DFT results

At the HSE06 on r2SCAN geometries level, the O atom (of those within 4 Å) whose 1s level changes most at an O vacancy holding one H (charge +1) in amorphous InGaZnO4 (remark: such values missed their lab check; a learned potential made the glass; some sites aren't minima in HSE06; some sites include a lasting rearrangement of the glass) shows a site-averaged magnitude of C_Q for ¹⁷O (48 sites) of 3.72 MHz, a smallest magnitude of C_Q = e²qQ/h for ¹⁷O among 48 sites of 1.20 MHz, a largest absolute ¹⁷O NQCC (C_Q) of 48 oxygen sites of 7.10 MHz, a standard deviation (1σ) of the magnitude of the ¹⁷O quadrupolar coupling constant C_Q over 48 sites of 1.56 MHz, a 3-site mean of the magnitude of C_Q = eQV_zz/h for O-17 bound to 1 Ga and 2 Zn of 4.37 MHz and a 3-site mean of the magnitude of C_Q = eQV_zz/h for O-17 bound to 2 In and 1 Ga of 5.72 MHz.